Calculated properties

Within PBEsol, a Zr atom occupying a Ta lattice site in AuTa₂ (space group Fmmm) (8.33% Zr) is found to have a density of states within about 0.4 eV of the Fermi level of 0.696 states/eV per atom.
Within LDA, BaSrMg2In6 (space group C222) is found to have a density of states within about 0.4 eV of the Fermi level of 0.329 states/eV per atom.
Neutral N at an interstitial site in Ag₄Cu (space group C2/m) (30-atom cell) was studied in r2SCAN+D4, where its density of states within about 0.4 eV of the Fermi level equals 0.255 states/eV per atom.
Within r2SCAN+rVV10, BCCo₄ (space group Fdd2) is found to have a density of states within about 0.4 eV of the Fermi level of 0.980 states/eV per atom.